First-principles data

Crystal  Symmetry  Case  Theory  Strain energy per atom [meV atom⁻¹]  Mean in-plane stress (negative in compression) [GPa]
rhombohedral AsCdHgI  R3m  (0001) biaxial strain, ε = -1%  PBE  1.853  -0.809